| crystal | symmetry | method | result |
|---|---|---|---|
| Sc2TeSe2 | #71 | a photovoltaic cell's simulation (drift-diffusion, with HSE06's gap and AMSET on r²SCAN's bands) | cell efficiency under the lamp 5.88 %; fill factor under the lamp 66 %; short-circuit current per watt under the lamp 221 mA/W; open-circuit voltage under the lamp 0.40 V |
| Fe3Co2 | #166 | r2SCAN | bulk modulus 194 GPa |
| Ti2V3C4 | #12 | r2SCAN | centre of the filled V d states -3.32 eV |
| SrZrN2 | R-3m | r2SCAN | formation energy -1.56 eV per atom |